Calculated properties

Calculations on Ca3IrO6 (Fm-3m) with r2SCAN meta-GGA (remark: doubtful: the run may have ended in a false, metastable or unconverged electronic or spin state) yield a DOS near EF (about ±0.2 eV) of 0.691 states/eV per atom and a highest spin moment of any atom of 0.001 μB.

Calculations on VZrS2Se2 (C2/m) with r2SCAN+D3(BJ) yield a magnetic moment per atom of 0.18 μB per atom.

With r2SCAN meta-GGA, we obtain for ScHfSb (No. 129) a C33 of 175.9 GPa, a C44 of 38.13 GPa, a Poisson's ratio νH in the Hill approximation of 0.314, a vL (polycrystal) of 4.197 km/s, an aggregate shear-wave velocity VS of 2.187 km/s and a Debye temperature ΘD from the average sound velocity of 256.7 K.

Calculations on rock-salt neptunium monosulfide (+2.4% (001) biaxial strain) with HSE06+SOC yield a magnetic moment per atom of 1.73 μB per atom.

With HSE06+D3, we obtain for COSe (R3m) (at 2 GPa) an a-axis lattice constant of 6.022 Å, a c lattice constant of 5.814 Å, a mass density of 2.919 g cm⁻³, an average nearest-neighbor distance ⟨dNN⟩ of 1.338 Å, a smallest first-neighbour distance of carbon of 1.159 Å and a distance from C to its farthest first-shell neighbor of 1.159 Å.

Calculations on ZrNbSn2Se8 (No. 6) with rev-vdW-DF2 yield an E_f of -0.67 eV atom⁻¹.

With HSE06 hybrid DFT, we obtain for Ag3In2 (No. 12) a calculated VBM–CBM gap of 0.00 eV.

With DSH, we obtain for ordered GaSi0.5Ge0.5O3 (No. 157) (at 9 GPa) a calculated VBM–CBM gap of 6.69 eV.

Calculations on ZnHg3TeSe3 (Cm) with rMS-RPBEl yield a calculated VBM–CBM gap of 0.00 eV.

With DFT (PBEsol), we obtain for Sr2RuPdZn (Imm2) a mean atomic volume of 22.4 Å³ per atom.

With r2SCAN meta-GGA, we obtain for PtPdNiGa (No. 47) a magnetic moment per atom of 0.21 μB per atom.

With rev-vdW-DF2, we obtain for VSn2S3Te2Se (No. 8) an average distance from the V site to its 6 nearest neighbors of 2.487 Å.

Calculations on Hf5S6Te4 (P3m1) (+0.75% biaxial strain in the (0001) plane) with r2SCAN+D3(BJ) yield a strain perpendicular to the (0001) plane of -0.415 %.

With HSE06+BSE, we obtain for Y2O2Te (yttrium oxytelluride) (No. 139) (-1% (110) biaxial strain) an Eb^exc of the direct-exciton ground state of 0.366 eV, an excitation energy of the lowest-lying bright excitonic state of 2.639 eV and a RI at 589 nm (incl. excitons) of 2.951.

Calculations on NbW2AlC2 (P63/mmc) (on the lattice of ZrW2AlC2) with PBEsol+DMFT yield a calculated VBM–CBM gap of 0.00 eV.

Calculations on Ga4Ge4Te3S (Pm) with evGW0@r2SCAN yield a calculated VBM–CBM gap of 1.16 eV.